r²SCAN+rVV10 run on otherwise clean Ge(001)-2×1, reaction Si2H5* → SiH2* + SiH3* (decomposition of an adsorbed fragment; the group's SiH3 moves to a surface Ge atom that is three or more bonds from its site, and its Si atom bonds to a surface Ge atom that is two bonds from its site) at the two atoms of one dimer (Ge-Si2H5 and Ge-H), 2.56 nm² cell (remark: a state with two lone dangling bonds may have a lower, spin-polarized form; other bonds change too; the reference surface relaxed to a lower form) finished: bond length d_Si–Ge in the reaction product (shorter of two new bonds) = 2.38 Å, product Si–Ge distance for the longer of the two bonds formed in the reaction = 2.45 Å
r²SCAN run on vanadium nitride (VN) [P-6m2], Cr incorporated on the vanadium sublattice, element-rich limits at μi = μi(pure element) or where a vacancy formation energy reaches zero, other compounds neglected (remark: not checked against measurements) finished: heat of solution of bulk chromium at the V-rich limit = 1.38 eV, heat of solution of bulk chromium at the N-rich limit = -1.33 eV